First-principles data

Within DD-PBE0 on HSE06 geometries, an interstitial tungsten atom in monoclinic hafnium dioxide in P21/c (charge -3, spin 1/2, about C1 symmetry, nucleus: O with 3 Hf at 2.05 to 2.09 Å, 3.0 Å from the atom with the most spin) (remark: this charge is never the stable one) is found to have an isotropic ¹⁷O hyperfine coupling a of -39.4 MHz, an axial ¹⁷O hyperfine coupling b (A∥ = a + 2b) of -8.14 MHz, a quadrupole coupling eQVzz/h of ¹⁷O of 0.93 MHz and a net spin on the atom (in its Voronoi cell) of 0.089 electrons.

Within rev-vdW-DF2//r2SCAN+rVV10, the etch step (*O)2TiF2 + HCl(g) → (*O)TiClF2 + *OH (HCl breaking the Ti-O back bond; once the site has reacted with 1 HF; Ti in place of the reacting Si atom; the site also has a dative bond to *OH) on hydroxylated α-cristobalite SiO2(101) (4.9 OH/nm², single silanols) (cell area 1.63 nm²) (remark: not checked against measurements; other bonds change too) is found to have a reaction energy (from the separated reactants to the product, at the best site found) of -0.28 eV.

Within r²SCAN, GaN (space group P6_3mc) doped with 6.1×10²⁰ cm⁻³ of Mg replacing 1.39% of the Ga atoms (periodically repeated neutral dopants, lattice constants fixed at the undoped r2SCAN values) (remark: not checked against measurements) is found to have a mean linear lattice strain if the cell were freed of 0.050 %, a lattice strain along c if the cell were freed of 0.064 %, a lattice strain perpendicular to c if the cell were freed of 0.043 %, a linear lattice strain per dopant density of 0.82 Å³ and a calculated change in the band gap from the dopants' lattice strain alone of -0.011 eV.

Within r²SCAN, N on O's site in amorphous InGaZnO4 (cooled at 3 K/ps) (at an O site originally bonded to Zn at 1.99 Å, In at 2.03 Å, In at 2.05 Å) (remark: a learned potential made the glass; not checked against measurements, and a related check on crystals missed; the RPA puts such levels lower in energy; one site in one model) is found to have a transition level below conduction band (+1/-1) of 0.83 eV.

Within RPBE on rescaled r2SCAN geometries, a freestanding [110]-oriented nanowire, 1.65 nm in diameter, of molybdenum disilicide in I4/mmm (72 atoms/cell, cell formula Mo24Si48, 300 K, I ∥ wire axis) (remark: not checked against measurements; the k-mesh may miscount a channel) is found to have a ballistic conductance (Fermi level shifted by -0.2 eV) of 6.14 G₀, a ballistic conductance (Fermi level shifted by -0.1 eV) of 5.14 G₀, a ballistic conductance (Fermi level shifted by +0.1 eV) of 6.08 G₀ and a ballistic conductance (Fermi level shifted by +0.2 eV) of 7.53 G₀.

an unsupported (100) nanosheet comprising 6 cationic layers of antipolar Pbca-ZrO2 (indexed with a = 10.1 Å, b = 5.3 Å, c = 5.1 Å, clean slab biaxially strained by -1.5%) was studied in one-shot HSE06 on r2SCAN+rVV10 orbitals and geometries (remark: not checked against measurements; the k-mesh can miss a band edge), where its electron affinity (from the bulk band edge, mean of both faces) equals 2.81 eV.

An O atom (bonded to 1 In and 2 Ga; 3.91 Å from the defect) at interstitial H (charge -1; as a hydroxyl; nearest metals Ga at 2.4 Å, Zn at 2.6 Å, In at 2.8 Å, In at 2.9 Å and Ga at 3.2 Å) in amorphous In-Ga-Zn-O (In:Ga:Zn = 1:4:1) was studied in LAK on r2SCAN geometries (remark: such values missed their lab check; a learned potential made the glass; metals trap two of the electrons, and in HSE06 such forms are almost never as stable as charge +1; the sign means little, as η is near 1), where its quadrupole coupling C_Q of ¹⁷O equals 3.45 MHz.

multilayer MoS2 (N = 4 layers) in AbA/BcB/CaC/AbA registry (stacking read from the bottom up, capitals denote anions, perpendicular displacement field D/ε0, positive from bottom to top, ions clamped) was studied in r2SCAN+rVV10 (remark: not checked against measurements), where its calculated band gap at 2 V/nm equals 0.598 eV.

the reaction CH3I* → CH3* + I* on Al/Co-terminated CoAl(110) was studied in harmonic transition-state theory on RPBE//rev-vdW-DF2 (remark: the program warned about an electronic state), where its log10 of the forward rate constant in s⁻¹ (200 °C) equals 8.9, its log10 of the forward rate constant in s⁻¹ (300 °C) equals 9.7, its log10 of the forward rate constant in s⁻¹ (400 °C) equals 10.2, its log10 of the backward rate constant in s⁻¹ (300 °C, per site at unit coverages) equals -2.5 and its log10 of the reaction probability per collision from the gas (300 °C) equals -3.6.

OC(O)CC(O)CO on Cu(111) was studied in r2SCAN+rVV10//rev-vdW-DF2 (remark: the same calculation in rev-vdW-DF2 missed its lab check; some starts fell apart, so it may be short-lived), where its formation energy (against H2O(g), CH4(g) and H2(g)) equals 9.67 eV.

Within RPBE ΔSCF on r2SCAN+rVV10 geometries, a surface W atom (bonded to H and 10 W, and to C of the adsorbate; level with the adsorbate-free surface's top heavy atom; one of 4 alike) beside reacted InMe3 (split into CH3In (on W) and 2 × CH3 (on W)) on bare W(110) (coverage 0.88 per nm²) (remark: its lab check passed, but had no case like this; other products may be lower) is found to have a core-level W 4f7/2 binding energy (from the Fermi level, calibrated to one measured line) of 31.24 eV and a core-level W 4f7/2 binding-energy shift (relative to the substrate's own line) of -0.15 eV.

An O atom (bonded to 2 Ga and 1 Zn at 1.81 to 2.05 Å) in amorphous In-Ga-Zn-O (In:Ga:Zn = 1:3:2) (undefected host, quenched structure no. 2) was studied in LAK on r2SCAN geometries (remark: such values missed their lab check; a learned potential made the glass; the sign means little, as η is near 1), where its quadrupole coupling C_Q of ¹⁷O equals 4.08 MHz.